r2SCAN+SOC run on Ta-W-Mo compound Ta3W2Mo (space group P2/m), (100) face, film thickness 11.2 Å finished: mean density of states in a window of roughly ±0.2 eV centred on EF = 0.898 states/eV per atom
r²SCAN run on Au-Cu-Sn-Bi compound AuCu5Sn3Bi3 (space group P3m1), nickel atom occupying a copper lattice site (Ni_Cu) (site 1 of 5), sublattice concentration 1/15 finished: a = 4.285 Å, lattice parameter c = 15.57 Å, avg. dopant–NN distance (8 neighbors) = 2.663 Å, relative variation of the volume per atom = -0.516 %
r²SCAN run on Ti2N2O (space group P1), neutral O vacancy (site 1 of 3), 30-atom cell, from the pure elements finished: formation enthalpy = 4.67 eV
LDA run on U-Rh-In compound URhIn (space group P-62m), (10-10) face, film thickness 18.5 Å (remark: doubtful: it includes the strain energy of another functional's geometry) finished: E_surf = 1.68 J m-2
HSE06 run on PbSn4S5 (lead tin sulfide) (space group I4) (remark: doubtful: the cells may differ in a second way, such as a distortion that only some of them made, so their differences needn't come from the stated change) finished: calculated band gap Eg = 0.54 eV
BLYP run on SrCaMgAsSb (100) surface (space group Cmc21), film thickness 4.5 Å (remark: doubtful: it includes the strain energy of another functional's geometry) finished: E_surf = 0.62 J m-2
PBEsol run on TiSiSb, (100)-oriented film, thickness t ≈ 9 Å (ordered-cell indices), Hf substitution at the outermost Ti sites finished: average nearest-neighbour interatomic distance = 2.661 Å, geometric thickness (center to center of the outermost atoms) = 7.455 Å, nearest-neighbour distance from a substitution site to the rest of the slab = 2.662 Å
optPBE-vdW run on Cd3B2O6 (space group P-1), neutral Cd interstitial, 44-atom cell, from the pure elements (remark: doubtful: it includes the strain energy of another functional's geometry) finished: formation enthalpy = 2.88 eV